Simulation summary

Calculations on a single Cl atom adsorbed on Ta(110) with RPBE (remark: the same calculation in r2SCAN+rVV10 missed its lab check on barriers) yield an activation energy for adatom hopping along the easiest direction of 0.272 eV. Calculations on ZnEt2 adsorbed on hydroxylated anatase TiO2(001), with 4.7 terminal OH per nm² (intact molecule, surface coverage 0.78 nm^-2) with rev-vdW-DF2//r2SCAN+rVV10 (remark: not checked against measurements; the real surface's reconstruction is left out) yield an Ead (negative values indicate attraction to the surface) of -0.50 eV. Calculations on the reaction Pd(NH3)* + NH3(g) → Pd(NH3)2* at a top Pd atom (originally bonded to 4 Cl) on α-PdCl2(110) (1.55 nm² cell) with rev-vdW-DF2//r2SCAN+rVV10 (remark: not checked against measurements) yield an energy change on ligand uptake of -1.24 eV. With HSE06+rVV10 on r2SCAN+rVV10 geometries, we obtain for isolated W atom on suspended pristine single-layer h-BN (remark: the same calculation in r2SCAN+rVV10 missed its lab check) an E_ads at the most favorable site, referenced to the isolated atom, positive for binding of 0.32 eV and a transition-state energy for penetration relative to the free atom of 4.38 eV. Calculations on the gas-phase dissociative electron attachment e⁻ + Te(vinyl) → Te + C2H3⁻ with r2SCAN-D4//ωB97X-D3(BJ) (remark: not checked against measurements) yield a thermochemical reaction threshold ΔE(0 K) of 2.11 eV. With r2SCAN + SOC, we obtain for Pt3Y5 in P63/mcm (structure optimized with r2SCAN) a ballistic conductance per unit area across the (0001) plane of 0.421 ×10¹⁵ S/m², a ballistic conductance per unit area across the (10-10) plane of 0.217 ×10¹⁵ S/m², a ballistic conductance per unit area across the (11-20) plane of 0.217 ×10¹⁵ S/m² and a ballistic conductance per unit area across the (10-11) plane of 0.354 ×10¹⁵ S/m². With HSE06 on r2SCAN geometries, we obtain for a Ga atom (bonded to 4 O; 3.77 Å from the defect) at an O vacancy (charge 0; the missing O was bonded to 1 In, 1 Ga and 2 Zn; nearest metals In at 1.5 Å, Ga at 1.8 Å, Zn at 2.2 Å, Zn at 2.7 Å and Ga at 3.5 Å) in amorphous InGaZnO4 (cooled at 3 K/ps) (remark: such values missed their lab check; a learned potential made the glass; includes a lasting rearrangement of the glass) a ⁷¹Ga quadrupole coupling constant (C_Q) of 16.5 MHz. Calculations on the reaction PH* → H* + P* on Ru(0001) with rev-vdW-DF2 (remark: this method missed its lab check) yield a barrier height from the adsorbed reactant to the transition state of 0.12 eV. With GGA-PBEsol, we obtain for interstitial F at the (211) twin boundary in θ-CuAl2 (A = 0.74 nm² per solute) (remark: not checked against measurements) a Rice-Wang embrittlement energy per solute atom, signed negative for embrittlers and positive for cohesion enhancers, solute at its lowest-energy site on either fracture surface of -1.02 eV. Calculations on the P6₃mc phase of ZnO with 2.08% of its oxygen atoms replaced by hydrogen (8.8×10²⁰ cm⁻³) (periodic doping, neutral charge state, lattice vectors held at pristine r2SCAN values, 3m symmetry at the dopant, SOC off) with r²SCAN (remark: not checked against measurements; another form is close in energy, and other methods may prefer it) yield a Fermi level position above the CBM of 0.900 eV. Calculations on GaN (wurtzite), Y content 33.3% of cation sites ((0001) film, equibiaxial strain 0%, one SQS realization (Ga32Y16N48), single polarization domain) with GGA-PBEsol (remark: not checked against measurements) yield an e33 of 1.91 C m⁻², an e31 of -0.68 C m⁻², an e15 of -0.36 C m⁻² and an e31,f piezoelectric coefficient of a substrate-clamped film of -1.76 C m⁻². With transition-state theory on r2SCAN+rVV10, we obtain for the reaction I* + H* → HI(g) (recombinative desorption) at the two atoms of one dimer (Ge-I and Ge-H) on otherwise H-passivated Si(001)-2×1 surface (lateral cell area of 2.36 nm²) (remark: this method missed its lab check on barriers; a lower path may exist; a spin crossing wasn't calculated) a log10 of k in 1/s for the activated step at a temperature of 400 °C of -4.1, a log10 of k in 1/s for the activated step at a temperature of 600 °C of 0.1, a log10 of k in 1/s for the activated step at a temperature of 800 °C of 2.8 and a log10 of k in 1/s for the activated step at a temperature of 1000 °C of 4.6. With HISS, we obtain for Si dangling bond back-bonded to two N and one O near the Si4O5N2/Si(001) interface (4.1 Å into the amorphous Si4O5N2 from interface 1, total charge 0, reaction: Si-F + H2O → Si-OH + HF) (remark: one path at one site in one model; an end point may not be fully relaxed; the products have a lower arrangement; not checked against measurements) an E_final − [E(isolated neutral passivated site) + E(H2O, gas)] of 0.81 eV. Calculations on SiO2 in P3121 (α-quartz structure, (11-20)[0001] shear, all other stress components relaxed) with r²SCAN (remark: the indices depend on the axes' setting, which may be turned 180° about c from the usual one) yield a minimum eigenvalue of the acoustic tensor at 9.6% shear strain of 2.0 GPa. With harmonic transition-state theory on rev-vdW-DF2, we obtain for the cyclo[CH2CH2CHCHCH](ad) → HCp(ad) + H(ad) step on the mixed Al/Ni termination of NiAl(110) (remark: this method missed its lab check on barriers) a log10 k_fwd (s⁻¹) at 200 °C of 8.1, a log10 k_fwd (s⁻¹) at 300 °C of 9.1, a log10 k_fwd (s⁻¹) at 400 °C of 9.8 and a log10(k_rev/s⁻¹) at 300 °C, per site at unit coverages of 8.1. With PBE0-D3(BJ), we obtain for the gas-phase reaction Ta(NMe2)5 + NH3 → Ta(NH2)(NMe2)4 + HNMe2 (remark: not checked against measurements; the barrier from the reactants' complex may be much higher) a ΔH‡ (298 K), one step, relative to separated reactants of 15.8 kJ/mol and an entropy of activation at 298 K and 1 bar (elementary step, from separated reactants) of -170 J/(mol K).